Task: estimate the RPBE on rescaled rev-vdW-DF2 geometries result for Ir in place of one Rh atom 2.2 Å below the Rh(111) surface (remark: the same calculation in rev-vdW-DF2 missed its lab check on pure metals).
Answer: substitution energy of Ir for Rh relative to bulk Ir and bulk Rh -0.08 eV and segregation energy relative to the equivalent site 4.3 Å below the surface (negative if this site is favored) 0.00 eV

Task: estimate the HSE06 result for an N vacancy near the interface of pseudomorphic Al0.5Ga0.5N on GaN(0001) (6.1 Å into the Al0.5Ga0.5N from interface 1, the Ga face, (0001), of GaN against Al0.5Ga0.5N, at a site bonded to 2 Al + 2 Ga) (remark: one site in one model; one charge is only metastable; this method missed its lab check).
Answer: energy of the 0/-1 transition level relative to the valence-band edge of Al0.5Ga0.5N 3.79 eV and thermodynamic transition level (0/-1), energy below the conduction band edge of Al0.5Ga0.5N 0.35 eV